According to DFT-LDA, ZrTi2S3H3Br3 (space group #8) has a mixing enthalpy with respect to R3m ZrSHBr and R3m TiSHBr of 12.66 meV/atom.
At the rSCAN level, Zr2TiS3H3Br3 (space group #8) (remark: doubtful: it includes the strain energy of another functional's geometry) shows a mixing enthalpy with respect to R3m ZrSHBr and R3m TiSHBr of 12.80 meV/atom.